First-principles data

We ran r²SCAN on a neutral Fe_Cr center in tetragonal CrFeNi6 [P4/mmm] (32-site supercell, all Δμ = 0 relative to the elemental phases) and found that its E_form is -0.77 eV.
We ran r2SCAN+SOC on CdZn4Se2Te3 [R3m] and found that its effective mass of electrons is 0.10 mₑ.